Computed values

Formula	Symmetry	Method	Remark	ΔH_mix relative to Hf2SnSiO8 (I-4m2) and Hf2SnGeO8 (I-4m2) [meV/atom]
GeHf4O16SiSn2	No. 115	DFT (PBEsol)	doubtful: it includes the strain energy of another functional's geometry	1.366